DFT results

With DFT (PBE), we obtain for NaLiCoF$_{4}$ (space group Cmcm) a volumetric mass density of 3.17 g/cc, a decomposition energy (negative if stable) of 44 meV/atom and a cohesive energy of 4.10 eV/atom.

With r2SCAN meta-GGA, we obtain for Mg$_{4}$Pt$_{2}$As (space group P4/mmm) (ISPIN = 1) a volumetric mass density of 7.36 g/cc, a cohesive energy of 3.76 eV/atom and a DOS(E$_{F}$) of 0.31 per eV per atom.

Calculations on LaPdIn$_{4}$ (space group Cmcm) with r2SCAN meta-GGA yield a volumetric mass density of 8.08 g/cc, a decomposition energy (negative if stable) of -17 meV/atom, a cohesive energy of 3.57 eV/atom and a DOS(E$_{F}$) of 0.32 per eV per atom.

Calculations on NbC (space group P6$_{3}$/mmc) with r2SCAN meta-GGA yield a volumetric mass density of 7.76 g/cc, a cohesive energy of 7.55 eV/atom and a DOS(E$_{F}$) of 0.377 per eV per atom. In experiments on NbC (B1, Fm-3m), the cohesive energy is 1570 kJ/mol. In experiments on NbC (face-centred cubic, Fm-3m), the density is 7.82 g/cm³.